GaPd₂Ca₂ (No. 15), (100) face, 9.5 Å film by GGA-PBEsol → surface energy per unit area 1.01 J m⁻²
Pb3Sn2Se2Te3 (C2/m), (100) surface, 12.7 Å film by r²SCAN → valence band maximum below the vacuum level 4.37 eV
Bi₂Ba₄S (No. 12), Sᵢ⁰ center, 28-atom cell by GW (G₀W₀@r²SCAN) → calculated largest gap near EF 0.877 eV, calculated HOMO-LUMO gap 0.877 eV
MoRu2Ni2 (I4mm), (110) surface, 5.5 Å film by r²SCAN+rVV10 → D(E) averaged from about 0.2 eV below to about 0.2 eV above EF 1.208 states/eV per atom
Al₂Cu₂Co₂TiHf (No. 115), V_Al⁰ center (14-fold site), 32-atom cell by r²SCAN → D(E) averaged from about 0.4 eV below to about 0.4 eV above EF 0.659 states/eV per atom
Y₂SrTe₄ (No. 10), V_Y⁰ center (site 1 of 2), 28-atom cell by DSH → calculated largest gap near EF 0.679 eV, calculated HOMO-LUMO gap 0.000 eV
CdPb₂SeTe₂ (No. 12), (110) face, 8.3 Å film by WC → valence band maximum below the vacuum level 4.74 eV
InCsBr₂ (No. 15), (001) face, 16.7 Å film by optB86b-vdW → calculated band gap 2.28 eV
Mo3Al2C (P4132), Si substituting for Al, 1 in 8 by GGA-PBEsol → ΔE_sub -0.12 eV
In₃Au₄Ba₂Sb (No. 21), Pb_In center (5-fold site), 1 in 9 by rev-vdW-DF2 → D(E) averaged from about 0.4 eV below to about 0.4 eV above EF 0.520 states/eV per atom
CrW, thin (001)-oriented layer, about 12 Å thick by HSE → workfunction 4.33 eV
BaPt2GeBi (P21/m), (100) surface, 9.5 Å film by HISS → workfunction 3.54 eV
pyrite-type tin dioxide (No. 205), Be_Sn center, 1 in 16 by DD-RSH-CAM → calculated HOMO-LUMO gap 3.424 eV, total spin moment ms of the cell 2 Bohr magnetons, largest local magnetic moment (spin contribution) 0.881 Bohr magnetons
La₂Mg (No. 139), Y_La center, 1 in 18 by GGA-PBEsol → D(E) averaged from about 0.4 eV below to about 0.4 eV above EF 1.193 states/eV per atom
Al₇Ag (No. 166), (112̄0) face, 4.3 Å film by LDA → D(E) averaged from about 0.2 eV below to about 0.2 eV above EF 0.418 states/eV per atom
Ni₂Mo, thin (001)-oriented layer, about 11 Å thick, with Pt for the outermost Ni by r²SCAN → D(E) averaged from about 0.2 eV below to about 0.2 eV above EF 0.791 states/eV per atom
Sc4Pb3Ge5 (Cm) by GGA-PBEsol → calculated density 7.817 g cm⁻³, average nearest-neighbor distance ⟨dNN⟩ 2.846 Å, unit-cell parameter a 8.057 Å, lattice parameter b 8.046 Å, unit cell dimension c 7.896 Å, interaxial angle β in the conventional cell 104.8 deg
ZnIrLa (No. 187) by r²SCAN+D3(BJ)-ATM+SOC → D(E) averaged from about 0.2 eV below to about 0.2 eV above EF 0.473 states/eV per atom, average electron speed at the Fermi level 3.956 10⁵ m/s
gallium(II) sulfide (No. 166), Ir_Ga center, 1 in 14 by mBEEF → total spin moment ms of the cell 2 Bohr magnetons, largest local magnetic moment (spin contribution) 1.036 Bohr magnetons
Ru₅Mo₂W (No. 42), Bᵢ⁰ center, 32-atom cell, from the pure elements by HSE (remark: doubtful: it includes the strain energy of another functional's geometry) → energy of formation -0.33 eV
Cd₅S₂Se₂Te (No. 8) by GGA-PBEsol → B0 52 GPa
rock-salt hafnium nitride (No. 225), Ga_Hf center, 1 in 16 by GGA-PBEsol → ΔE_sub 4.49 eV
CdBeSe₂ (No. 26), Br_Se center (site 1 of 2), 1 in 16 by GGA-PBEsol → calculated largest gap near EF 1.414 eV, calculated HOMO-LUMO gap 0.000 eV
AlGa₂In₃P₆ (No. 6), V_In⁰ center (site 3 of 3), 24-atom cell by HSE (remark: doubtful: the moment doesn't fit the electron count, so bands are partly filled on this k-mesh) → calculated largest gap near EF 0.899 eV, calculated HOMO-LUMO gap 0.000 eV, total spin moment ms of the cell 2 Bohr magnetons, largest local magnetic moment (spin contribution) 0.269 Bohr magnetons
SnAg₃Se₃ (No. 148) by OFR2 → D(E) averaged from about 0.4 eV below to about 0.4 eV above EF 0.320 states/eV per atom
BiSbSSe₂ (No. 10) by rVV10 → calculated band gap 0.00 eV
MgSr₄Ba₅ (No. 123) by SevenNet-l3i5 (machine-learned potential) → min. optical phonon freq. at Γ (imag. as negative) 18.59 1/cm
ZrOTe (No. 129), nanosheet, 1 layer by rVV10 → cleavage energy 0.44 J m⁻²
W₃NbSe₆Te₂ (No. 156), Bi_Te center (site 1 of 2), 1 in 6 by HSE12s (remark: doubtful: the average over energy may be far from the value at the Fermi level itself, and can even change the other way) → D(E) averaged from about 0.4 eV below to about 0.4 eV above EF 0.363 states/eV per atom
Ti₅ZrC₆ (No. 164), V_Ti⁰ center (site 3 of 3), 48-atom cell by r²SCAN (remark: doubtful: the cell's symmetry or starting geometry may have kept it from a lower structure) → average outward movement of the atoms coordinating the defect site 0.066 Å, largest displacement magnitude among host-lattice atoms 0.066 Å
PdBaTe, thin (110)-oriented layer, about 11 Å thick (on the ordered crystal's own axes), with Ca for the outermost Ba by LDA → valence band maximum below the vacuum level 4.07 eV
Al₂B₆N₅P₃ (No. 156) by SG4 → ΔHf -0.53 eV atom⁻¹